DFT results

When F on O's site in amorphous Ga-Zn oxide (Ga:Zn = 1:5) (at an O site originally bonded to Ga at 1.87 Å, Zn at 2.02 Å, Zn at 2.03 Å, Zn at 2.12 Å, Fermi level at the conduction band minimum, against ½F2 and ½O2) is calculated with HSE (remark: a learned potential made the glass; not checked against measurements; one site in one model; the ion has left its site, so it's more like an interstitial near a neutral vacancy), the formation energy in charge state -1 is 0.31 eV. We ran r²SCAN+rVV10 on the reaction Si-N + NH3 → Si-NH2 + H-N of one molecule with one Si-N bond in amorphous-phase Si4O5N2 (at one 1.81 Å bond picked for a low transition state, with the attacked Si bonded to 2 O and 2 N, and the leaving N to 3 Si at angles of 86° and 150° to the bond, at the transition state) (remark: a learned potential made the glass) and found that its imaginary wavenumber ν̃‡ with the spectator glass atoms fixed is 192 cm⁻¹, its internuclear distance r between the attacked silicon and the leaving nitrogen is 2.90 angstrom, its internuclear distance r between the attacked silicon and the nitrogen of the attacking molecule is 1.84 angstrom, its N(molecule)–H(transferred) distance is 1.08 angstrom and its N···H distance (leaving atom to transferred atom) is 1.59 angstrom. When ZnCaGe (P6_3/mmc) (r²SCAN geometry) is calculated with r²SCAN, the ballistic conductance per unit area across the (0001) plane is 0.0504 ×10¹⁵ S/m², the ballistic conductance per unit area across the (10-10) plane is 0.0505 ×10¹⁵ S/m², the ballistic conductance per unit area across the (11-20) plane is 0.0507 ×10¹⁵ S/m² and the ballistic conductance per unit area across the (10-11) plane is 0.0516 ×10¹⁵ S/m². When the reaction HfCp(NMe2)3 → Hf(C5H5)(NMe2)2* + NMe2* (HfCp(NMe2)3 = (cyclopentadienyl)tris(dimethylamido)hafnium) at a full inhibitor layer of benzotriazole (bound by benzotriazole → C6H5N3*; 2.0 per nm²) on W (110), bare (surface cell area 1.48 nm²) is calculated with r²SCAN+rVV10 (remark: an unconfirmed saddle), the TS bond length of the reacting Hf–N pair is 3.40 angstrom and the TS bond length of the reacting N–W pair is 2.25 angstrom. When MoO2Cl2 adsorbed on a full inhibitor layer of butylphosphonic acid (bound by BuPO3H2 → PC4H10O3* + ½ H2; 5.6 per nm²), less one molecule per cell, on bare TiN(100) (1.78 nm² cell) is calculated with transition-state theory on r²SCAN+rVV10 (remark: not checked against measurements; the adsorbed precursor is ionized, so this holds only at about one per cell; with estimated vibrations), the Arrhenius activation energy for molecular desorption (400 °C) is 0.65 eV, the log10(ν_des / s⁻¹) for desorption of the intact molecule at 400 °C is 16.4, the log10 of the molecular desorption rate constant in s⁻¹ at 250 °C is 10.1, the log10 of the molecular desorption rate constant in s⁻¹ at 400 °C is 11.6 and the log10 of the molecular desorption rate constant in s⁻¹ at 550 °C is 12.4. We ran HSE06 on r²SCAN geometries on an O atom (bonded to 2 In and 2 Ga at 1.86 to 2.16 Å) in amorphous InGaZnO4 (cooled at 3 K/ps) (defect-free, quenched sample 5) (remark: such values missed their lab check; a learned potential made the glass) and found that its ¹⁷O QCC (C_Q) is -3.12 MHz. We ran transition-state theory on rev-vdW-DF2//r²SCAN+rVV10 on the reaction P (second layer) + Ge (top layer) → P (top layer) + Ge (second layer) (direct exchange between the top two layers; the two bonded atoms swap places directly, with no adatom or vacancy to help) on clean Si(001)-(2×1) capped with a single atomic layer of Ge (2.36 nm² supercell) (remark: not checked against measurements) and found that its log10(k/s⁻¹) at 400 °C is 0.9, its log10(k/s⁻¹) at 600 °C is 3.7, its log10(k/s⁻¹) at 800 °C is 5.5 and its log10(k/s⁻¹) at 1000 °C is 6.7. When Sn substituting for Ru at the Σ3 (112)[1-10] symmetric tilt grain boundary in CsCl-type RuAl (1.15 solute atoms per nm²) is calculated with r²SCAN, the closest Sn-Ru approach is 2.61 angstrom, the closest Sn-Al approach is 2.71 angstrom, the Bader partial charge on the Sn solute is -0.29 e and the solute-induced expansion normal to the boundary (relative to the clean boundary) is 0.05 angstrom.